{"compound": "LaPtAl", "space_group": "Pnma", "method": "DFT-r2SCAN", "surface energy γ of the lowest-energy face in its most stable termination [J m⁻²]": 0.89, "electron work function for the energetically most favorable surface orientation and termination [eV]": 2.61}
{"compound": "Li2TcCl6", "space_group": "R-3", "method": "r2SCAN+rVV10", "bulk modulus B [GPa]": 19}
{"compound": "AgSbSe", "space_group": "Pnma", "system": "neutral Ag vacancy", "method": "DFT-r2SCAN", "total magnetic moment difference (cell with one vacancy minus perfect cell) [μ_B]": 0.00}
{"compound": "Sb3AsTe6", "space_group": "R3m", "method": "DFT-HSE06", "calculated minimum direct band gap [eV]": 0.43}
{"compound": "(010)-oriented W5Al surface", "space_group": "Cmmm", "method": "DFT-r2SCAN", "r²SCAN adsorption energy of H [eV]": -0.90, "r²SCAN adsorption energy of S [eV]": -3.34, "E_ads(H) − E_ads(S) (r2SCAN) [eV]": 2.44}
{"compound": "Ba2GeAs2", "space_group": "P21/c", "method": "DFT-r2SCAN", "formation energy per atom [eV atom⁻¹]": -1.0}
{"compound": "Cu3VTe4", "space_group": "P-43m", "system": "Ni(Cu) center", "method": "r2SCAN, against HSE06's band edges", "energy of the defect's acceptor level (E_VBM = 0) [eV]": 0.61, "deepest defect energy level (above the VBM or below the CBM, whichever is closer) [eV]": 0.54, "acceptor-related emission peak energy [eV]": 0.56, "classical capture barrier [eV]": 1.38}
{"compound": "(316)-oriented Pd7InGe2 surface", "space_group": "I4/mmm", "method": "DFT-r2SCAN", "surface energy [J m⁻²]": 1.4}